First-principles data

CoZnSn [Pnma] by r2SCAN meta-GGA => electric field gradient (EFG) Vzz at cobalt nuclei -2.22 ×10²¹ V/m², electric field gradient asymmetry η at the cobalt nucleus 0.39, unsigned quadrupole coupling constant (QCC) of Co 22.5 MHz, highest nuclear quadrupole resonance frequency of cobalt 4.75 MHz, electric field gradient (EFG) Vzz at zinc nuclei 7.18 ×10²¹ V/m², electric field gradient asymmetry η at the zinc nucleus 0.80